DFT results

According to DFT (PBEsol), MnAgF6 (#148) has a formation energy per atom of -1.86 eV/atom.